## IrSi(011) slab with one Hf atom substituted at the Ir site 3.5 Å below its Si-terminated surface, shortest axis b, longest axis c
BEEF-vdW on rescaled rev-vdW-DF2 geometries results
remark: the same calculation in rev-vdW-DF2 missed its lab check on pure metals; a whole plane shifted sideways, so it may depend on the slab's size
substitution energy of Hf for Ir relative to bulk Hf and bulk Ir: 0.25 eV